compound, symmetry, theory, magnitude of the Ge quadrupole coupling constant [MHz], highest zero-field quadrupole resonance frequency of the Ge nuclei [MHz]
Cr4Al13Ge4, F-43m, r²SCAN, 83.8, 14.0